Q: What does r²SCAN give for Ca2RhO3 (Immm)?
A: The mean-field ordering temperature is 794 K, the Curie–Weiss θ is 794 K and the bandwidth of spin-wave excitations is 1150 meV.

Task: estimate the r²SCAN result for Sc4Ag3Zn2 (C2/m, #12).
Answer: mean-field ordering temperature 135 K, Curie–Weiss θ 135 K and bandwidth of spin-wave excitations 368 meV